We ran HSE06 on r2SCAN geometries on an O atom (bonded to 2 In and 1 Zn; to 2 In and 2 Zn without the defect; 2.32 Å from the defect) at an O vacancy holding one H (charge -1; as H on metal; the missing O was bonded to 2 In and 1 Ga; nearest metals Zn at 1.7 Å, In at 2.0 Å, In at 2.5 Å, Zn at 3.0 Å and Ga at 3.5 Å) in amorphous InGaZnO$_{4}$ generated with a cooling rate of 270 K/ps (remark: such values missed their lab check; a learned potential made the glass; it may ionize in a larger cell; metals trap two of the electrons, and in HSE06 such forms are almost never as stable as charge +1) and found that its ¹⁷O quadrupolar coupling constant C_Q is 6.66 MHz.